4H-SiC in P63mc, Mg on Si's site next to interstitial H, 4H polytype, charge 0, spin 1/2, on the quasi-cubic site of Si, about C1 symmetry, nucleus: C with 3 Si at 1.82 to 1.84 Å and 1 Mg at 2.06 Å, 3.5 Å from the atom with the most spin | PBEsol on HSE06 geometries | isotropic ¹³C hyperfine coupling a: 7.71 MHz | axial ¹³C hyperfine coupling b (A∥ = a + 2b): 12.3 MHz | net spin on the atom (in its Voronoi cell): 0.122 electrons